First-principles data

Crystal & Space group & Case & Theory & Remark & Conduction band minimum below the vacuum level [eV] & experimental value \\
\hline
Ga₂TeSe & - & freestanding sheet, at an in-plane biaxial strain of +0.5% & DFT (PBEsol) & doubtful & 4.51 & - \\
Ag₂Se & No. 63 & (100) surface, 4.5 Å thin film & RPBE & - & 3.13 & - \\
Cd₂As₃I & No. 15 & (001) surface, 11.7 Å thin film & DFT (PBEsol) & - & 4.79 & - \\
SnPt₂Se₆ & No. 12 & freestanding sheet, 1-layer slab & PBE+D3(BJ) & - & 4.42 & - \\
Sb2Te3 & R-3m & sheet, 2 layers & HSE06+D3(BJ) & - & 4.23 & - \\
YTaO₄ & No. 14 & (010) surface, 7.4 Å thin film & RPBE & - & 3.68 & - \\
wurtzite AlN & - & (10-10) surface, 10.8 Å thin film & BLYP & - & 2.43 & AlN (wurtzite, P63mc): electron affinity = 1.9 eV (298 K) \\
chalcopyrite AgGaS2 & I-42d & (110) surface, 6.0 Å film & rev-vdW-DF2 & - & 4.22 & - \\
Mg₅SSe₃Te & No. 44 & (100) surface, 8.6 Å thin film & TPSS & - & 3.26 & - \\
WMoTe₄ & - & freestanding sheet & DFT (PBE) & - & 3.54 & - \\
TiSnO₄ & No. 119 & (100) surface, 7.7 Å thin film & HSE03 & - & 4.03 & - \\
ZnO & - & (110)-cut slab, about 10 Å thick, with cadmium in place of the outermost zinc & HSE06@PBE & - & 4.82 & - \\
Li₄GeSiS₆ & No. 8 & (010) surface, 17.7 Å thin film & HSEsol & - & 3.32 & - \\
Hg₃SeTe₂ & No. 156 & (11-20) surface, 9.1 Å thin film & hybrid DFT (HSE06) & - & 4.21 & - \\
2H-WSSe & - & freestanding sheet, 1-layer slab & HSE06@PBE & doubtful & 2.90 & - \\
Pb₂SnCd₂S₅ & No. 160 & (11-20) surface, 6.0 Å thin film & DFT-LDA & - & 4.64 & - \\
Al₃PAs₂ & No. 156 & (11-20) surface, 7.9 Å thin film & vdW-DF-cx & - & 4.21 & - \\
alpha-quartz SiO₂ & - & (0001) surface, 9.1 Å thin film & DFT-LDA & - & 4.87 & SiO2 (phase not stated): electron affinity = 0.9 eV \\
zinc-blende GaAs & F-43m & (110) surface, 12.1 Å film & DFT (PBEsol) & - & 4.09 & electron affinity = 4.07 eV (single crystal, (110) face, photoelectric threshold minus gap) \\
Cu₂InAlO₄ & No. 164 & (11-20) surface, 6.1 Å thin film & PBEsol+U & - & 4.30 & - \\
SrZrO3 & Pnma & (100) surface, 5.8 Å film & DFT (PBEsol) & - & 1.72 & - \\
Sb₂SeTe₂ & No. 160 & freestanding sheet, 2 layers thick & PBEsol+D3(BJ) & doubtful & 4.21 & - \\
In₃NPAs & No. 156 & (11-20) surface, 7.9 Å thin film & DFT (PBEsol) & - & 4.50 & - \\
zinc blende CdS & No. 216 & (110) surface, 16.8 Å thin film & rSCAN & - & 4.58 & CdS (P63mc): electron affinity = 4.5 eV \\